Calculated properties

[rigid-ion Morse (force field)] Sr3Al2O6 (I4/mmm), (101) surface, 11.0 Å film: γ_surf = 1.00 J/m²
[r2SCAN] (100) Li2CN2 surface (I4/mmm, #139), thickness t = 7.3 Å: mean NN distance = 1.535 Å, extent of the slab's atomic coordinates along the surface normal = 5.381 Å, shortest interatomic distance d_min = 1.231 Å
[r2SCAN] BaRh2Zn (R-3m), Ag substituting for Rh, 25% Ag: DOS near EF (about ±0.4 eV) = 0.541 states/eV per atom
[HSE06] (111) L12 CrPt3 surface (Pm-3m, #221), thickness t = 6.7 Å: DOS near EF (about ±0.2 eV) = 0.434 states/eV per atom, spin polarization P close to the Fermi level = 25.96 %, largest atomic spin magnetic moment = 3.696 μB
[HSE06] LiSb3O8 (P21/c, #14): theoretical largest energy gap near the Fermi level = 3.045 eV, theoretical highest occupied to lowest unoccupied eigenvalue gap = 3.045 eV
[SevenNet-l3i5 (machine-learned potential)] Sc2Pt3Sn (P-3m1): compression modulus = 138 GPa
[rVV10] ZrPt2Se5Te (Cm, #8), ultrathin sheet, 1-layer-thick film (remark: doubtful): EA = 4.65 eV
[r²SCAN+D3(BJ)] LaIrGe2Si (I4mm), neutral Ge-on-Si antisite, 25-atom cell: DOS near EF (about ±0.4 eV) = 0.298 states/eV per atom
[r²SCAN+rVV10] La2NiRuO6 (P21/c), Fe substituting for Ni, 1 in 4: theoretical highest occupied to lowest unoccupied eigenvalue gap = 0.000 eV
[r2SCAN] Sc3InN4 (I4/mmm, #139): atomic volume = 11.8 Å3/atom
[PBEsol] (001) Na2HgF4 surface (C2/m, #12), thickness t = 5.1 Å: theoretical band-gap energy = 2.65 eV
[PBEsol] Sn2Ge2Si3 (P1, #1), neutral Sn vacancy defect (Vac_Sn) (next to 4 Si), 28 atoms per supercell: maximum host-atom displacement Δr_max = 2.354 Å
[HSE06] Fr2Te3 (Cmc21), (110) surface, 13.9 Å film: ionization potential (IP) = 4.37 eV
[EV93] (101) Co2Ni surface (I41/amd, #141), thickness t = 10.3 Å: DOS near EF (about ±0.2 eV) = 1.070 states/eV per atom, spin polarization P close to the Fermi level = -78.33 %, largest atomic spin magnetic moment = 1.950 μB
[r2SCAN] (10-10) Zr3Rh2AuAl3 surface (P-62m, #189), thickness t = 12.5 Å: mean NN distance = 2.655 Å, extent of the slab's atomic coordinates along the surface normal = 11.02 Å, shortest interatomic distance d_min = 2.579 Å
[r²SCAN+D3(BJ)] MgV2Pd9 (P4/mmm, #123), neutral Pd-on-vanadium antisite defect (Pd_V), 48-site supercell, all Δμ = 0 relative to the elemental phases (remark: doubtful: it includes the strain energy of another functional's geometry): E_f = 0.85 eV